With RPBE on r2SCAN geometries, we obtain for the antimony recoil atom in antimony tritelluride (Sb2Te3) (tetradymite, 140-atom cell, T = 0 K, lattice relaxed with r2SCAN+rVV10, knock-on atom with 6 Te neighbours, direction about 3° from pointing straight at one of them, 3° from pointing straight at a bonded neighbour, 54° to the c axis, 0.1 Å miss distance from the Te atom 3.0 Å ahead, one MD trajectory, recoil energy 14.3 eV) (remark: not checked against measurements) a stored energy E_stored of the displacement damage after structural relaxation of 3.15 eV.
Calculations on the aluminum recoil atom in aluminum antimonide (AlSb) in F-43m, No. 216 (E_PKA = 18.8 eV, one run, T = 0 K, 144 atoms, CN = 4 (Sb), initial velocity along [-1 -0.72 0.65], 11° off the PKA→bonded neighbor vector, impact parameter b = 0.5 Å to Sb 2.6 Å ahead) with PBEsol on r2SCAN geometries (remark: not checked against measurements; run without spin, though a magnetic state lies lower) yield a stored energy E_stored of the displacement damage after structural relaxation of 3.49 eV.
With HSE06 on r2SCAN geometries, we obtain for the nitrogen recoil atom in boron nitride (BN) in F-43m, No. 216 (primary knock-on atom with 4 bonds to B, initial kinetic energy 29.7 eV, directed along [1 0.08 0.09], 55° from head-on with a bonded neighbor, aimed 0.5 Å wide of the N atom 3.6 Å ahead, one 184-atom simulation at 0 K) (remark: not checked against measurements) a stored energy E_stored of the displacement damage after structural relaxation of 15.38 eV.
With PBEsol on r2SCAN geometries, we obtain for the hafnium recoil atom in hafnium dioxide (HfO2) (monoclinic baddeleyite, a < b < c, β = 99°, bonded to 7 O, 192-atom supercell at 0 K, recoil along [0.39 -0.19 -1], 57° from pointing at a bonded neighbour, impact parameter 1.2 Å to the O atom 3.5 Å ahead, single trajectory at 42.8 eV recoil energy) (remark: not checked against measurements) a stored energy E_stored of the displacement damage after structural relaxation of 2.77 eV.
With HSE06 on r2SCAN geometries, we obtain for a recoiling Al atom in Al2O3 (corundum structure, bonded to 6 O, 190-atom cell at 0 K, kicked about 3° off [000-1], 61° from pointing at a bonded neighbour, on a line that passes 0.2 Å from the Al atom 3.8 Å ahead, one trajectory after a recoil of 15.7 eV) (remark: not checked against measurements) a stored energy E_stored of the displacement damage after structural relaxation of 2.23 eV.
With RPBE on r2SCAN geometries, we obtain for the silicon recoil atom in disilicon dinitride oxide (Si2N2O) (sinoite structure with axes ordered c < b < a, struck atom with 3 N and 1 O neighbours, 200-atom supercell at 0 K, kicked along [-1 0.3 -0.33], 23° from pointing at a bonded neighbour, on a path that misses the O atom 1.5 Å ahead by 0.6 Å, one trajectory after a 32.6 eV recoil) (remark: not checked against measurements) a stored energy E_stored of the displacement damage after structural relaxation of 6.71 eV.
Calculations on the indium recoil atom in ordered In0.5Ga0.5As (CuAu-ordered ZB, knock-on atom with 4 As neighbours, 144-atom box at 0 K, recoil direction [-0.48 -0.73 1], 14° off the nearest bond, undeflected path passing 0.6 Å from the As atom 2.5 Å ahead, single 10.9 eV recoil run) with r²SCAN (remark: not checked against measurements) yield a stored energy E_stored of the displacement damage after structural relaxation of 5.09 eV.
Calculations on the gallium recoil atom in gallium(III) nitride (GaN) in P63mc, No. 186 (wurtzite, knock-on atom bonded to 4 N, 192-atom cell, 0 K, recoil along [-0.52 1 -0.48 0.13] (41° from a bond direction), path passing 0.5 Å from the Ga atom 3.2 Å ahead) with r2SCAN molecular dynamics (remark: not checked against measurements) yield a total formation energy of the relaxed defects left by a recoil of 46.9 eV of 15.82 eV and a total formation energy of the relaxed defects left by a recoil of 51.4 eV of 8.26 eV.